Computed values

Formula & Symmetry & Method & Result \\
\hline
Rb2BaThO4 & P2/m & r2SCAN shifted to the HSE06 gap & long-wavelength refractive index 1.82; optical dielectric constant 3.33; refractive index n (λ = 589 nm) 1.86; birefringence in the long-wavelength limit 0.081; birefringence at a wavelength of 589 nm 0.090; Abbe number 36 \\
cubic cesium lithium bismuth fluoride (Cs2LiBiF6) & Fm-3m & r2SCAN shifted to the HSE06 gap & long-wavelength refractive index 1.64; optical dielectric constant 2.68; refractive index n (λ = 589 nm) 1.66; Abbe number 49; direct absorption onset at α = 1 μm⁻¹ 6.84 eV; calculated absorption onset relative to the band gap 0.58 eV \\
monoclinic barium strontium iodide (BaSr2I6) & C2/m & r2SCAN+rVV10 shifted to the HSE06 gap & long-wavelength refractive index 1.87; optical dielectric constant 3.49; refractive index n (λ = 589 nm) 1.92; birefringence in the long-wavelength limit 0.024; birefringence at a wavelength of 589 nm 0.025; Abbe number 24 \\
monoclinic KYbP2O7 & P2_1/c & r2SCAN shifted to the HSE06 gap & long-wavelength refractive index 1.51; optical dielectric constant 2.27; refractive index n (λ = 589 nm) 1.51; birefringence in the long-wavelength limit 0.014; birefringence at a wavelength of 589 nm 0.015; Abbe number 93 \\
Cs3Mg2Cl7 & I4/mmm & r2SCAN+rVV10 shifted to the HSE06 gap & long-wavelength refractive index 1.69; optical dielectric constant 2.86; refractive index n (λ = 589 nm) 1.71; birefringence in the long-wavelength limit 0.002; birefringence at a wavelength of 589 nm 0.002; Abbe number 50 \\
triclinic Sn(IO3)4 & P-1 & r2SCAN+rVV10 shifted to the HSE06 gap & long-wavelength refractive index 2.04; optical dielectric constant 4.17; refractive index n (λ = 589 nm) 2.10; birefringence in the long-wavelength limit 0.151; birefringence at a wavelength of 589 nm 0.169; Abbe number 24 \\
rhombohedral strontium calcium manganese oxide (Sr3CaMnO6) & R-3c & r2SCAN+U shifted to the HSE06 gap & long-wavelength refractive index 2.01; optical dielectric constant 4.05; refractive index n (λ = 589 nm) 2.08; birefringence in the long-wavelength limit 0.043; birefringence at a wavelength of 589 nm 0.050; Abbe number 21 \\
Cs2Li2HfPo4 & C222 & r2SCAN+rVV10 shifted to the HSE06 gap & long-wavelength refractive index 2.35; optical dielectric constant 5.54; refractive index n (λ = 589 nm) 2.60; birefringence in the long-wavelength limit 0.028; birefringence at a wavelength of 589 nm 0.059; direct absorption onset at α = 1 μm⁻¹ 2.70 eV \\